crystal & symmetry & case & method & remark & result \\
\hline
pristine (0001) facet of Ru & - & ordered monolayer of the phosphonic acid C4H11O3P (R-PO(OH)2 → RPO3H* + ½ H2, R = butyl), grafting density 3.97 molecules/nm², 1 per simulation cell & rev-vdW-DF2 & - & total number of gauche linkages in the tails 0 per cell; average number of bonds to the surface 3 per molecule; average O–Ru bond length (molecule–surface) 2.25 Å \\
CF3C(O)CC(CF3)O(ads) on Al-terminated CuAl2(001), θ phase & - & - & rev-vdW-DF2 & - & net atoms-in-molecules (AIM) charge of the adsorbate -3.27 e; ΔΦ upon adsorption (1 adsorbate per 1.83 nm²) 0.74 eV; highest harmonic vibrational frequency of the adsorbate 1550 cm⁻¹ \\
4H-SiC & - & (V_{C} + V_{C}) complex, on two quasi-cubic C lattice sites, total spin moment 1 μB in the +1 charge state and 0 μB in the 0 charge state & r²SCAN & such values missed their lab check & reorganisation energy λ for q = +1, starting at the q = 0 equilibrium geometry 0.45 eV; Huang–Rhys factor in charge state +1, starting from the geometry of charge state 0 8.9; effective vibrational energy ħΩ of the charge +1 state along the +1/0 configuration coordinate 44 meV; reorganisation energy λ for q = 0, starting at the q = +1 equilibrium geometry 0.48 eV; Huang–Rhys factor in charge state 0, starting from the geometry of charge state +1 8.6; effective vibrational energy ħΩ of the charge 0 state along the +1/0 configuration coordinate 49 meV \\
amorphous HfO2 surface with an OH density of 6.7 nm⁻² & - & reaction PhSH → SPh* + H* (by S-H scission; PhSH = benzenethiol), 1.19 nm² periodic slab, gas held at 10 Pa & transition-state theory on rev-vdW-DF2//r2SCAN+rVV10 & this method missed its lab check on sticking probabilities; one patch of a glass that a learned potential made; the product can fall back, so it assumes a further step that takes 1 s; with estimated vibrations & log10 of the site-normalized net reaction rate in s⁻¹ at 150 °C, with competing channels neglected -4.6; log10 of the site-normalized net reaction rate in s⁻¹ at 250 °C, with competing channels neglected -6.4; log10 of the site-normalized net reaction rate in s⁻¹ at 350 °C, with competing channels neglected -7.6; log10 of the site-normalized net reaction rate in s⁻¹ at 450 °C, with competing channels neglected -8.5 \\
upward diffusion of subsurface boron at the Ni/Si-terminated (111) facet of NiSi & - & axes b < a < c, 1.3 B atoms/nm², from its most stable site 2.15 to 4.3 Å deep to that up to 2.15 Å deep & RPBE on rescaled rev-vdW-DF2 geometries & not checked against measurements; the saddle leads to a state with a displaced host atom & overall electronic energy barrier (w/o ZPVE) 0.39 eV \\
InGaZnO4 & P2/m & Si on Ga's site next to interstitial O, Ga and Zn ordered in rows, charge 0, spin 1/2, about C1 symmetry, nucleus: O with 2 Ga at 1.82 to 2.11 Å and 2 Zn at 1.98 to 2.00 Å, 2.53 Å from the atom with the most spin & DD-PBE0 on HSE06 geometries & this charge is never the stable one & ¹⁷O isotropic hyperfine coupling constant -12.6 MHz; oxygen-17 anisotropic hyperfine constant b, defined by A∥ = a + 2b -3.31 MHz; eQV_zz/h at the ¹⁷O nucleus -2.18 MHz; Voronoi spin population of the atom 0.018 electrons \\
gas-phase reaction Ir(acac)(cod) → Ir(acac) + cod & - & acac: acetylacetonato, cod: 1,5-cyclooctadiene & ωB97M-V//PBE0-D3(BJ) & not checked against measurements & BDE at 298 K 478.2 kJ mol⁻¹; ΔG_rxn at 298 K and 1 bar 414 kJ mol⁻¹; ΔG_rxn at 500 K and 1 bar 370 kJ mol⁻¹; ΔG_rxn at 700 K and 1 bar 326 kJ mol⁻¹ \\
GaN & - & Li_{Ga}, lowest-energy structure taken separately for each charge & r²SCAN & not checked against measurements & lowest principal elastic dipole moment at charge 0 (positive sign: defect expands the lattice) 0.1 eV; middle principal value of the elastic dipole tensor P_ij at q = 0 (positive = expands the crystal) 0.8 eV; largest eigenvalue of the defect force-dipole tensor at charge 0 (positive when the defect expands the lattice) 5.2 eV \\
InGaZnO4 (R3m) with Zr on 11.1% of the Zn sites (1.4×10²¹ cm⁻³) & - & crystal with Ga and Zn in separate layers, periodic array of neutral dopants, at the undoped r2SCAN lattice, no spin-orbit coupling & TASK on r2SCAN geometries & the same calculation in HSE06 missed its lab check & calculated E_g(charged) − E_g(neutral) for the undoped host with as many extra electrons in jellium -0.064 eV; increase in the optical gap ΔE_g,opt (undoped host, equal electron density in jellium) 1.755 eV; electron effective mass from the plasma frequency (undoped host in jellium, same n) 0.624 m_0; Drude plasma frequency of the pristine host with the same electron concentration and a uniform compensating background 2.45 eV \\
gaseous MnI & - & - & ωB97M-V//PBE0-D3(BJ) & - & ground-spin-state multiplicity 7 \\
gas-phase reaction SiCl3(CH2CH2CH3) + Si(O)(OSiH3)3 → SiCl3(CH2CHCH3) + Si(OH)(OSiH3)3 & - & second reactant: a molecular model of a non-bridging oxygen, which is an Si-O radical; surface modeled: silica & transition-state theory with Eckart tunneling on ωB97M-V//ωB97X-D3(BJ) & not checked against measurements; a lower saddle may exist; overstated, as the saddle lies below the reactants & log₁₀ reaction probability per collision (100 °C, high-pressure limit) -5.3; log₁₀ reaction probability per collision (200 °C, high-pressure limit) -5.9; log₁₀ reaction probability per collision (300 °C, high-pressure limit) -6.2; log₁₀ reaction probability per collision (400 °C, high-pressure limit) -6.5 \\
amorphous In-Ga-Zn-O (In:Ga:Zn = 1:3:2) & - & without defects & HSE06 on r2SCAN geometries & such values missed their lab check; a learned potential made the glass & mean size of the quadrupole coupling C_Q of ⁶⁷Zn (highest of 6 quenched samples) 24.1 MHz; scatter (1σ) of the mean size of the quadrupole coupling C_Q of ⁶⁷Zn (over 6 quenched samples) 1.2 MHz; mean size of the quadrupole coupling C_Q of ⁷¹Ga (mean over 6 quenched samples) 16.7 MHz; mean size of the quadrupole coupling C_Q of ⁷¹Ga (lowest of 6 quenched samples) 14.9 MHz; mean size of the quadrupole coupling C_Q of ⁷¹Ga (highest of 6 quenched samples) 18.7 MHz; scatter (1σ) of the mean size of the quadrupole coupling C_Q of ⁷¹Ga (over 6 quenched samples) 1.4 MHz \\
dried amorphous SiO2, with strained, exposed Si and 1.4 free OH per nm² & - & surface O atom (bonded to Si, and to Si of the adsorbate; 0.9 Å below the adsorbate-free surface's top heavy atom) beside reacted SiH(NMe2)3 (split into C4H13N2Si (on O) and C2H6N (on Si)), coverage 0.69 per nm² & r2SCAN+rVV10 & one small patch, and a learned potential made the glass; the surface is metastable, as it has a lower form; other products may be lower & O-Si bond distance 1.61 Å; O(surface)-Si(adsorbate) bond distance 1.64 Å \\
H–Ar pair (neutral atoms, isolated) & - & minimum-energy electronic state among those found & scalar-relativistic r2SCAN & - & energy of the HOMO with the atoms 2 Å apart -6.61 eV; energy of the HOMO with the atoms 2.2 Å apart -7.15 eV; energy of the HOMO with the atoms 2.4 Å apart -7.51 eV; energy of the HOMO with the atoms 2.6 Å apart -7.74 eV \\
Cl atom elimination from RuCl2(OH) upon gas-phase electron capture to leave the RuCl(OH)⁻ anion & - & - & B2GP-PLYP-D3(BJ)//ωB97X-D3(BJ) & not checked against measurements; a ground state's spin is unsure & thermodynamic threshold energy at 0 K 0.52 eV \\
one HF molecule on free-standing monolayer h-BN with a triangular nine-atom hole (six B and three N) whose 9 rim atoms each carry one H & - & - & rev-vdW-DF2 on r2SCAN+rVV10 geometries & r2SCAN+rVV10 missed its lab check on the few such cases measured; a lower path may be missing; partly strain, at r2SCAN+rVV10's lattice constant; only a gas that has settled in a well meets a barrier & permeation transition-state energy relative to the gas phase -0.143 eV \\